- Ag3 Ca1 Sr2 (P-3m1): r2SCAN interband ε2 (0.5 eV) 12, interband ε2 (0.75 eV) 4.0, interband ε2 (1 eV) 3.0, interband ε2 (1.25 eV) 3.3, interband ε2 (1.5 eV) 4.4, interband ε2 (2 eV) 9.0
- Ca2Zr2BiSb (P4mm): r2SCAN+rVV10 interband ε2 (0.5 eV) 1.1, interband ε2 (0.75 eV) 5.7, interband ε2 (1 eV) 9.8, interband ε2 (1.25 eV) 16, interband ε2 (1.5 eV) 18, interband ε2 (2 eV) 8.9
- Au4 Ca1 Mg2 Sr1 (R-3m): r2SCAN interband ε2 (3 eV) 3.9, interband ε2 (5 eV) 4.3
- CaAg2 (P6/mmm): r2SCAN interband ε2 (0.5 eV) 16, interband ε2 (0.75 eV) 3.9, interband ε2 (1 eV) 6.8, interband ε2 (1.25 eV) 25, interband ε2 (1.5 eV) 17, interband ε2 (2 eV) 10
- Nb12 Ru1 Sn3 (Pmmm): r2SCAN interband ε2 (3 eV) 18, interband ε2 (5 eV) 10
- Al2 Ge3 La2 (C2/m): r2SCAN interband ε2 (3 eV) 19, interband ε2 (5 eV) 9.6
- Ir1 Rh5 Ta6 (Immm): r2SCAN interband ε2 (3 eV) 21, interband ε2 (5 eV) 13
- ZnTi6N4 (Cmcm): r2SCAN interband ε2 (0.5 eV) 63, interband ε2 (0.75 eV) 48, interband ε2 (1 eV) 35, interband ε2 (1.25 eV) 29, interband ε2 (1.5 eV) 24, interband ε2 (2 eV) 20
- Cu1 Ni1 Y2 (P21/m): r2SCAN interband ε2 (0.5 eV) 52, interband ε2 (0.75 eV) 52, interband ε2 (1 eV) 34, interband ε2 (1.25 eV) 28, interband ε2 (1.5 eV) 21, interband ε2 (2 eV) 17
- Al1 Au3 Zr2 (Fmmm): r2SCAN interband ε2 (0.5 eV) 53, interband ε2 (0.75 eV) 32, interband ε2 (1 eV) 32, interband ε2 (1.25 eV) 30, interband ε2 (1.5 eV) 28, interband ε2 (2 eV) 23
- Al1 Cu1 Ni3 Y1 (P2/m): r2SCAN interband ε2 (0.5 eV) 91, interband ε2 (0.75 eV) 58, interband ε2 (1 eV) 37, interband ε2 (1.25 eV) 26, interband ε2 (1.5 eV) 21, interband ε2 (2 eV) 16
- Mg1 Rh2 Sn1 (Fm-3m): r2SCAN interband ε2 (3 eV) 11, interband ε2 (5 eV) 6.9
- Ga2 In6 Mg3 (I4/mmm): r2SCAN interband ε2 (0.5 eV) 62, interband ε2 (0.75 eV) 42, interband ε2 (1 eV) 41, interband ε2 (1.25 eV) 45, interband ε2 (1.5 eV) 45, interband ε2 (2 eV) 40
- Sc1 Si2 Zr2 (P4/mbm): r2SCAN interband ε2 (3 eV) 14, interband ε2 (5 eV) 10
- La2CuZn (P4/mmm): r2SCAN interband ε2 (0.5 eV) 63, interband ε2 (0.75 eV) 35, interband ε2 (1 eV) 23, interband ε2 (1.25 eV) 23, interband ε2 (1.5 eV) 22, interband ε2 (2 eV) 18
- Ir2 Pt1 Sc4 (R-3m): r2SCAN interband ε2 (3 eV) 9.4, interband ε2 (5 eV) 13
- Hf4 Ti1 Zr3 (Pmm2): r2SCAN interband ε2 (3 eV) 17, interband ε2 (5 eV) 7.4
- In2 N1 Zr4 (I41/amd): r2SCAN interband ε2 (3 eV) 17, interband ε2 (5 eV) 8.3
- Mn1 Ru1 (Pm-3m): r2SCAN interband ε2 (3 eV) 22, interband ε2 (5 eV) 10
- In3Sn4 (I4/mmm): r2SCAN interband ε2 (0.5 eV) 117, interband ε2 (0.75 eV) 87, interband ε2 (1 eV) 69, interband ε2 (1.25 eV) 51, interband ε2 (1.5 eV) 35, interband ε2 (2 eV) 22
- Co1 Ru1 Zr2 (Fm-3m): r2SCAN interband ε2 (3 eV) 20, interband ε2 (5 eV) 13
- MgRu4Sn3 (I4/mmm): r2SCAN interband ε2 (3 eV) 9.8, interband ε2 (5 eV) 7.5
- La3 N6 Ta1 Y2 (C2/m): r2SCAN interband ε2 (3 eV) 4.3, interband ε2 (5 eV) 5.5
- Rh4 Sc2 Zn1 Zr1 (R-3m): r2SCAN interband ε2 (0.5 eV) 84, interband ε2 (0.75 eV) 53, interband ε2 (1 eV) 40, interband ε2 (1.25 eV) 32, interband ε2 (1.5 eV) 21, interband ε2 (2 eV) 12